We ran rev-vdW-DF2 on the reaction Ru(acac)2(CO)2* → Ru(acac)2(CO)* + CO* on Ru(10-15) precovered with 10.6 B per nm² (1.69 nm² cell, acac: acetylacetonate) (remark: the surface itself rearranges; the search may have missed a lower arrangement of the layer; DFT didn't follow the whole path) and found that its Ru-C distance in the transition state (breaking bond) is 1.88 Å, its magnitude of the transition state's imaginary frequency (rigid slab) is 67 cm-1, its net Bader charge on the adsorbate in the transition state is -0.44 e and its zero-point correction to the forward barrier is -0.06 eV.